Computed values

AlNaTe2 (space group No. 122) by r2SCAN+rVV10 -> density ρ 3.84 g/cm^3, decomposition energy (negative if stable) 8 meV/atom, crystal binding energy relative to isolated atoms 3.27 eV per atom
Co3Si4O12 (space group C2/m) by r2SCAN+U -> density ρ 3.61 g/cm^3, decomposition energy (negative if stable) 72 meV/atom
CeK2S3 (space group No. 65) by r2SCAN -> density ρ 2.91 g/cm^3, crystal binding energy relative to isolated atoms 4.15 eV per atom
WC (space group P63/mmc) by r2SCAN -> density ρ 15.90 g/cm^3, crystal binding energy relative to isolated atoms 7.73 eV per atom, DOS at E_F 0.217 per eV per atom [experiment: WC (P-6m2): cohesive energy = 376 kcal/mol; WC (simple hexagonal, P-6m2): density = 15.7 g/cm³]
MnMg2H6 (space group No. 139) by r2SCAN -> density ρ 2.68 g/cm^3, decomposition energy (negative if stable) 34 meV/atom, crystal binding energy relative to isolated atoms 2.50 eV per atom, DOS at E_F 0.23 per eV per atom
AlCuSeS (space group No. 62) by PBE -> density ρ 3.57 g/cm^3, decomposition energy (negative if stable) 40 meV/atom, crystal binding energy relative to isolated atoms 3.84 eV per atom
LaIr2B2C (space group I4/mmm) by r2SCAN -> density ρ 11.74 g/cm^3, decomposition energy (negative if stable) 68 meV/atom, crystal binding energy relative to isolated atoms 7.00 eV per atom, DOS at E_F 0.37 per eV per atom
LuOCl (space group No. 166) by rev-vdW-DF2 -> density ρ 6.83 g/cm^3, decomposition energy (negative if stable) -97 meV/atom